Within DFT-PBEsol, MnRu5 [P2/m, #10] is found to have a theoretical density of 11.90 g/cc, a mean nearest-neighbour (NN) spacing of 2.609 Å, a lattice parameter along the a axis of 4.569 Å, a unit-cell parameter b of 2.648 Å, a c of 6.460 Å and a lattice angle β of the conventional cell of 90.17 deg.
TaTi2Fe [Ama2, #40] was studied in DFT-r2SCAN, where its theoretical density equals 9.073 g/cc, its mean nearest-neighbour (NN) spacing equals 2.498 Å, its lattice parameter along the a axis equals 5.034 Å, its unit-cell parameter b equals 6.667 Å, its c equals 7.253 Å and its avg. distance from Ta to its 14 NNs equals 2.884 Å.
Within DFT-r2SCAN, Y3BiMo4N12 [C2, #5] is found to have a theoretical density of 5.651 g/cc, a mean nearest-neighbour (NN) spacing of 1.920 Å, a lattice parameter along the a axis of 11.03 Å, a unit-cell parameter b of 9.418 Å, a c of 6.196 Å and a lattice angle β of the conventional cell of 110.3 deg.
Within DFT-HSE06, Cs3Bi3S3TeSe2 [Cm, #8] is found to have a theoretical density of 5.802 g/cc, a mean nearest-neighbour (NN) spacing of 2.987 Å, a lattice parameter along the a axis of 7.465 Å, a unit-cell parameter b of 12.99 Å, a c of 8.688 Å and a lattice angle β of the conventional cell of 107.0 deg.
Sc6NiPt3Cu6 [P-6, #174] was studied in DFT-r2SCAN, where its theoretical density equals 8.017 g/cc, its mean nearest-neighbour (NN) spacing equals 2.613 Å, its lattice parameter along the a axis equals 6.601 Å, its c equals 7.107 Å, its avg. distance from Ni to its 9 NNs equals 2.640 Å and its avg. distance from Pt to its 9 NNs equals 2.702 Å.
Sr3Ca3HfO8 [C2/m, #12] was studied in DFT-r2SCAN, where its theoretical density equals 4.770 g/cc, its mean nearest-neighbour (NN) spacing equals 2.291 Å, its lattice parameter along the a axis equals 9.855 Å, its unit-cell parameter b equals 9.862 Å, its c equals 6.905 Å and its lattice angle β of the conventional cell equals 134.3 deg.
Within DFT-r2SCAN, VAs4 [C2/c, #15] is found to have a theoretical density of 6.030 g/cc, a mean nearest-neighbour (NN) spacing of 2.435 Å, a lattice parameter along the a axis of 5.657 Å, a unit-cell parameter b of 11.66 Å, a c of 6.243 Å and a lattice angle β of the conventional cell of 110.3 deg.
Within DFT-HSE06, PtSe [P4_2/m, #84] is found to have a theoretical density of 11.59 g/cc, a mean nearest-neighbour (NN) spacing of 2.433 Å, a lattice parameter along the a axis of 6.736 Å, a c of 6.925 Å and an avg. distance from Se to its 4 NNs of 2.446 Å.
Sc6Pd2Ga3Sn [I4mm, #107] was studied in DFT-r2SCAN, where its theoretical density equals 5.852 g/cc, its mean nearest-neighbour (NN) spacing equals 2.881 Å, its lattice parameter along the a axis equals 4.623 Å, its c equals 21.52 Å, its avg. distance from Ga to its 14 NNs equals 3.134 Å and its avg. distance from Sn to its 14 NNs equals 3.198 Å.
Within DFT-HSE06, LuSc3C3 [Cc] is found to have a theoretical density of 5.870 g/cc, a mean nearest-neighbour (NN) spacing of 2.245 Å, a lattice parameter along the a axis of 7.312 Å, a unit-cell parameter b of 10.31 Å, a c of 6.348 Å and a lattice angle β of the conventional cell of 125.1 deg.
Within DFT-PBEsol, Sr3AsP [P3m1, #156] is found to have a theoretical density of 3.994 g/cc, a mean nearest-neighbour (NN) spacing of 3.094 Å, an avg. distance from P to its 8 NNs of 3.209 Å and an avg. distance from As to its 8 NNs of 3.223 Å.
La10Co2InSn [I4/mmm, #139] was studied in DFT-r2SCAN, where its theoretical density equals 6.945 g/cc, its mean nearest-neighbour (NN) spacing equals 3.131 Å, its lattice parameter along the a axis equals 7.073 Å, its c equals 16.64 Å, its avg. distance from Sn to its 12 NNs equals 3.556 Å and its avg. distance from In to its 12 NNs equals 3.572 Å.